PBEsol on HSE06 geometries predicts that Si$_{\mathrm{Al}}$-N$_{\mathrm{i}}$ in AlN (charge -1, spin 1/2, about C1 symmetry, nucleus: Al with 5 N at 1.92 to 2.08 Å, 2.94 Å from the atom with the most spin) (remark: this charge is never the stable one; the isotropic part lacks core polarization) has a ²⁷Al Fermi contact coupling A$_{iso}$ of 33.9 MHz and an axial part b of the aluminum-27 hyperfine interaction (A∥ = A$_{iso}$ + 2b) of 1.26 MHz.
r2SCAN on HSE06 geometries gives Au$_{\mathrm{Si}}$-Ge$_{\mathrm{Si}}$ in Si (charge 0, spin 3/2, about C3v symmetry, nucleus: Au with 3 Si at 2.42 Å and 1 Ge at 2.52 Å, part of the defect and with the most spin) (remark: transition-metal guests' couplings missed their lab check; the ground state is unsure; the orbital term is left out, and may be large) a ¹⁹⁷Au isotropic hyperfine coupling constant of -44.5 MHz and an axial hyperfine constant b of the ¹⁹⁷Au nucleus (where A∥ = a + 2b) of -0.71 MHz.
r2SCAN+rVV10 predicts that a gain peak (mostly the O-H stretch of hydrogen-bonded OH bonded to Si; the lower in wavenumber of 2 such) in the infrared difference spectrum (after less before, reacting groups only, field normal to the surface, 20 cm-1 line width) of the step Hf-O-H* + AlMe3 → Hf-O-AlMe2* + CH4 (earlier: HfCl4 binds at O-H and loses Cl as HCl, then H2O replaces the grafted group's Cl with OH, releasing HCl (three times)) on OH-terminated α-cristobalite SiO$_{2}$(101) with 4.9 single Si-OH groups per nm² (in-plane cell area of 1.6 nm²) (remark: not checked against measurements; the product may have lower forms) has a ΔI$_{IR}$ gained per cell (equal-height single line) of 390 km/mol.
r2SCAN predicts that Al$_{\mathrm{Ga}}$-V$_{\mathrm{Ga}}$ in GaN (charge -2, C1 symmetry, local vibrational mode: the 4th highest of 5 found about its light atoms, in a phonon gap) (remark: its lab check passed, but had no case like this) has a harmonic frequency of 397 1/cm.
PBE0-D3(BJ)/SMD//B3LYP-D4 gives the H$_{3}$PO$_{4}$-mediated cleavage of the Si(CH$_{3}$)$_{2}$-O Si-O bond in ring Si(CH$_{3}$)$_{2}$O(SiH$_{2}$O) (low-k organosilicate cluster model), in water (plus 3 explicit H2O, etchant conc. 1 M, proceeding associatively) (remark: this method missed its lab check; in ωB97M-V/SMD it lies below a neighboring minimum, so is no barrier from that side) a ΔG(TS2, 2 H transfers) vs. separated reactants at 25 °C of 36.8 kJ/mol.
rev-vdW-DF2 gives Zr(CH3O)(MeCp)(CH3) adsorbed on Si-terminated ZrSi2(021) (axes c < a < b) a smallest bond length between Zr of the adsorbate and Si of the surface of 2.73 Å, a shortest Zr-Zr bond length at the adsorbate/surface interface of 3.36 Å, a smallest bond length between C of the adsorbate and Zr of the surface of 2.64 Å, a smallest bond length between H of the adsorbate and Zr of the surface of 2.23 Å, a smallest bond length between O of the adsorbate and Zr of the surface of 2.22 Å and a r$_{max}$(Zr–C), adsorbate-internal bonds of 2.57 Å.
r2SCAN+rVV10//rev-vdW-DF2 predicts that the reaction Rh(MeCp)(chd)* → Rh(chd)* + (MeCp)* on Rh(100) (chd: 1,3-cyclohexadiene) (remark: this method puts whole depositions too far uphill; an adsorbed state has a lower form, perhaps behind a barrier) has a reaction energy for separately adsorbed reactants and products of -3.20 eV.
r2SCAN gives P$_{\mathrm{Si}}$-O$_{\mathrm{i}}$ in beta-Si$_{3}$N$_{4}$ (total magnetization (μB): 1 for q = -2, 0 for q = -3, metastable minimum for q = -3) (remark: one charge is never the lowest (negative U); one vibration describes it poorly; such barriers missed their lab check, and real ones can be far lower) a classical barrier for electron capture at charge state -2 (configuration-coordinate diagram) of 0.88 eV, an electron capture barrier from Marcus theory (initial charge state -2) of 0.12 eV and a Marcus barrier for valence-band hole capture by the -3 charge state of 0.57 eV.
r2SCAN on r2SCAN+rVV10 geometries gives a Si atom (in Cl5Si2; bonded to 3 Cl and Si, and to O of the surface) of the adsorbed product of the step O-H* + Si2Cl6 → O-Si(SiCl3)Cl2* + HCl (SiCl3 = trichlorosilyl) on hydroxylated hexagonal La$_{2}$O$_{3}$(0001) surface at a coverage of 10.0 OH nm⁻² (surface concentration Γ = 0.83 nm⁻²) (remark: one of several forms of this termination; the surface is metastable, as it has a lower form; the product may have lower forms; a little less sure, as it converged slowly) a final-state Bader charge of Si, including the core-hole charge of 1.43 e and a Bader electrons gained by the adsorbate upon core-hole creation (overestimates the charge transfer) of 0.27.
r2SCAN+rVV10 predicts that the originally bare (010) face of alpha-MoO$_{3}$ with 1.5 oxygen atoms removed per square nanometer and 2 Cl put in place of each (surface area of 1.29 nm² per cell) (remark: a rebuilt layer, which a real surface needn't reach; the slab may be too thin) has a mean net atomic charge (Bader) before modification, surface Mo that gains 1 added Cl neighbors of 2.80 e, a Q$_{Bader}$ (mean, after modification) of surface Mo bonded to 1 added Cl of 2.73 e, an average initial length of the Mo–O back bonds left unbroken by the modification, for surface Mo atoms that bond to 1 added Cl of 1.919 Å and a mean Mo–O back-bond length after modification, intact back bonds of surface Mo bonded to 1 added Cl of 1.895 Å.
r2SCAN+rVV10 gives the reaction Fe* + 3 CH3OH(g) → Fe vacancy holding 3 H + Fe(OCH3)3(g) at a top Fe atom (originally bonded to 5 O) on clean α-Fe$_{2}$O$_{3}$(01-12) surface (surface area of 1.35 nm² per cell) (remark: this method missed its lab check on which materials etch) an energy change of the overall reaction per etched atom of 0.44 eV.
PBEsol ΔSCF on r2SCAN+rVV10 geometries gives an O atom (bonded to C, and to 2 Hf of the surface) of intact adsorbed hexafluoroacetylacetone (enol) on bare, unpassivated (001) surface of the monoclinic polymorph of HfO$_{2}$ (surface concentration Γ = 0.95 nm⁻²) (remark: its lab check passed, but had no case like this; the surface is metastable, as it has a lower form; at best metastable, as a reacted form is lower; a bond of the surface opens) an E$_{B}$(O 1s) (adsorbate-free surface E$_{vac}$ = 0, calibrated to one experimental line) of 538.01 eV and a XPS chemical shift of O 1s from the substrate component of 1.83 eV.
r2SCAN+rVV10 predicts that a bilayer of H-MoSeTe (Se-Mo-Te from the bottom) in AbA AcA stacking (site letters run upward through the stack, cations lowercase and anions uppercase) (remark: not checked against measurements) has an energy measured from that of the AbA BaB registry of 82.12 meV per unit cell, an interlayer separation measured between the facing planes of atoms of 4.007 Å and an electrostatic potential step Δφ across the slab (vacuum above minus below) of 1464.5 mV.
PBE0-D3(BJ)//ωB97X-D3(BJ) gives the product complex of the gas-phase abstraction MoH2(EtCp)2 + H → MoH(EtCp)2 + H2 (doublet) (remark: not checked against measurements) an enthalpy change from the free reactants at 298 K of -146.6 kJ/mol.
TASK predicts that interstitial H near the interface of HfSiO4 on Si(001) (4.1 Å into the amorphous HfSiO4 from interface 2, the lower (001) face of Si against HfSiO4, bonded to 1 O at charge +1, bonded to 1 Hf + 1 Si at charge -1) (remark: one site in one model; includes a wider rearrangement of the stack; the same calculation in HSE06 missed its lab check) has a +1/-1 trap level above the silicon valence band edge of 0.69 eV.
HSE06 predicts that wurtzite-type ZnO with cobalt substituted on 33.3% of the cation sites (fully relaxed, single Zn$_{32}$Co$_{16}$O$_{48}$ SQS, single domain) (remark: not checked against measurements; an electronic state is unsure) has an e$_{33}$ of 1.05 C/m², an e$_{31}$ of -0.49 C/m², an e$_{15}$ of -0.38 C/m² and a thin-film piezoelectric stress constant e31,f (clamped) of -1.02 C/m².
rev-vdW-DF2//r2SCAN+rVV10 predicts that the etch step *OH + *OH → *O + H2O(g) (H2O forming from OH and a neighbouring OH; once the site has reacted with 2 HCl) on unmodified (-111) face of monoclinic-phase ZrO$_{2}$ (surface area of 1.33 nm² per cell) (remark: not checked against measurements; the initial surface may have a lower form) has a barrier height of 1.45 eV and an activation energy of the reverse reaction, measured from the adsorbed products of 0.71 eV.
PBEsol gives Cu diffusion along the coincidence interface of Ru(0001) with N-terminated wurtzite AlN(000-1) (matched at 4:3 surface cells, rotated by 30°, AlN strained by 0.5% and 0.5%) (remark: the same calculation in r2SCAN missed its lab check; an idealized interface) a relative stability of substitutional Cu (energy above the lowest-energy Cu state there) of 0.00 eV and an excess energy of the Cu_Ru–V_Ru defect complex over the most favorable Cu state there of 0.96 eV.
harmonic transition-state theory on r2SCAN+rVV10//rev-vdW-DF2 predicts that the Si$_{2}$H$_{6}$* → 2 SiH$_{3}$* reaction on silicon-terminated tetragonal MoSi$_{2}$(112) precovered with 6.5 bromine atoms per nm² (in-plane cell area 1.24 nm²) (remark: the same calculation in rev-vdW-DF2 missed its lab check on clean surfaces' barriers; the layer has a lower arrangement that the search missed; the surface itself rearranges; DFT didn't follow the whole path) has a log10 γ (reaction probability per gas-phase collision with the surface, no blocking by the layer, 300 °C) of -17.2.
rev-vdW-DF2 gives NH$_{2}$NH adsorbed on Mo(110) already carrying 12.5 CO adsorbates per square nanometre (in-plane cell area 1.12 nm²) a smallest bond length between N of the adsorbate and Mo of the surface of 2.12 Å, an adsorbate N–H bond length of 1.03 Å and a N–N bond distance in the adsorbate of 1.44 Å.
r2SCAN ΔSCF on r2SCAN+rVV10 geometries gives a surface Al atom (bonded to 4 O and F; 6.3 Å below the adsorbate-free surface's top heavy atom) beside intact adsorbed MgCp2 on am-Al$_{2}$O$_{3}$ with a surface F concentration of 7.2 at./nm² (surface concentration Γ = 0.90 nm⁻²) (remark: its lab check passed, but had no case like this; one small patch, and a learned potential made the glass; the surface is metastable, as it has a lower form; partly dissociated, with a bond stretched by over 18%; a bond of the surface opens) a XPS chemical shift of Al 2p3/2 from the substrate component of -0.45 eV, a ΔBE_initial(Al 2p3/2) vs. substrate peak of -0.42 eV and a relaxation contribution to the Al 2p3/2 chemical shift with respect to the substrate peak of -0.03 eV.
LAK with a full core hole on r2SCAN geometries gives an O atom (neighbours Ga at 1.81 Å (which has 4 O), Ga at 1.85 Å (4 O), Zn at 1.93 Å (4 O)) in amorphous GaZnO_x (Ga/Zn = 2/1) (quenched structure 1, no defects, broadening of 1 eV, energy axis shifted so the ZnO peak matches experiment) (remark: not checked against measurements; a learned potential made the glass) a σ$_{peak}$ (O K-edge absorption, 1st of 3 peaks) of 1.28 Mb, a cross section at the 2nd of 3 maxima in the O K-edge NEXAFS of 0.40 Mb and an O K-edge NEXAFS cross section at the 3rd of 3 maxima of 0.45 Mb.
LC-ωPBE-D3(BJ)/SMD//B3LYP-D4 gives Si–O bond cleavage in Si(OH)F$_{2}$-OSiH$_{3}$ (SiO$_{2}$ cluster model) by HF with H$_{3}$PO$_{4}$ in aqueous solution (associative reaction path, 1 M etchant as a preformed complex, 3 added explicit waters) (remark: this method missed its lab check) a Gibbs energy of activation at 25 °C taken as the largest increase from the reactants or any preceding minimum of 41.1 kJ/mol and a base-10 logarithm of the per-bond Eyring rate in s⁻¹ at 25 °C and a pre-associated etchant concentration of 1 mol L⁻¹ of 5.6.
r2SCAN gives an O atom (bonded to 3 Ga; to 1 In and 2 Ga without the defect; 3.17 Å from the defect) at an O vacancy (charge 0; the missing O was bonded to 3 Ga; nearest metals Ga at 1.4 Å, Ga at 1.6 Å, Ga at 2.3 Å, In at 3.2 Å and In at 3.7 Å) in amorphous In-Ga oxide (In:Ga = 1:2) (remark: such values missed their lab check; a learned potential made the glass; includes a lasting rearrangement of the glass) a ¹⁷O C_Q of 4.57 MHz and a η (EFG) of 0.22.
r2SCAN+rVV10 on rescaled r2SCAN geometries predicts that the S$_{\mathrm{i}}$ defect in Ti$_{5}$Si$_{3}$ in P6$_{3}$/mcm (minimum-energy position, CN = 6 (S–Ti), via dissociation of H$_{2}$S into dissolved S and free H$_{2}$) (remark: not checked against measurements) has an energy of solution ΔE$_{sol}$ (ZPE not included) of -3.16 eV and a ΔE$_{sol}$ (with r2SCAN ZPE correction) of -3.23 eV.
RPBE//rev-vdW-DF2 gives the reaction Al(iPr-amd)Cl* → AlCl* + iPr-amd* on Al-terminated Ni2Al3(10-11) (iPr-amd: N,N'-diisopropylacetamidinate) (remark: this method puts whole depositions too far uphill) a reaction energy for separately adsorbed reactants and products of -0.84 eV.
r2SCAN gives Ge at the (10-12)[1-210] symmetric tilt grain boundary of hcp Ru (one segregated atom for every 0.69 nm² of boundary) (remark: not checked against measurements) a solute energy at the fracture surface, left in place after cleavage, relative to substitutional solution in bulk Ru (negative = segregates) of -1.39 eV.
HSE06 ΔSCF on r2SCAN geometries gives a vacancy of O next to a vacancy of O in ZrSiO4 in I41/amd (charge -2, atom: Zr with 5 O at 2.14 to 2.52 Å and 1 Si at 2.69 Å, 1.7 Å from the defect) (remark: such values missed their lab check, which had only other elements) a Zr 3d core-electron binding energy shift (ΔCEBE) relative to the pristine lattice of -3.73 eV.
LAK on r2SCAN geometries gives a Ga atom (bonded to 5 O; 2.73 Å from the defect) at interstitial H (charge -1; as a hydroxyl; nearest metals Ga at 2.4 Å, Ga at 2.6 Å, Ga at 2.7 Å, Zn at 3.0 Å and Ga at 3.2 Å) in amorphous GaZnO_x (Ga/Zn = 5/1) (remark: such values missed their lab check; a learned potential made the glass; metals trap two of the electrons) a ⁷¹Ga quadrupole coupling C_Q (eQV_zz/h) of 10.2 MHz.
r2SCAN with HSE06 band edges gives the In$_{\mathrm{Al}}$ defect in rhombohedral LaAlO$_{3}$ (each chemical potential set to the energy per atom of the pure element) (remark: not checked against measurements) a formation energy (E$_{F}$ = E$_{g}$/2) of 5.53 eV and an equilibrium charge state for a mid-gap Fermi level of 0.00 e.
optB88-vdW//rev-vdW-DF2 predicts that the reaction H2* → 2 H* on Si-terminated MnP-type RhSi(011) (axes b < a < c) precovered with 8.8 Cl per nm² (1.58 nm² cell) (remark: the same calculation in rev-vdW-DF2 missed its lab check on clean surfaces' barriers; it binds differently on the clean surface) has a transition-state energy relative to that on the clean surface, both referenced to the gas phase of -0.19 eV.
PBEsol ΔSCF on HSE06+D3(BJ) geometries predicts that an O atom (bonded to 3 Hf at 2.00 to 2.18 Å; 2.4 Å from the defect's centre; 4.1 Å into the amorphous HfO2 from the interface) at an O vacancy (charge +1; spin moment 1 μB; 3.2 Å into the amorphous HfO2 from the interface) in a stack of amorphous HfO2 on monolayer WS2 (remark: atoms' shifts narrowly missed their lab check; one small model of the interface) has an initial-state term of ΔE$_{B}$(O 1s) relative to the same atom in the defect-free model of 0.51 eV and a ΔE$_{B}$^final(O 1s), screening term only, vs. the same atom without the defect of -0.11 eV.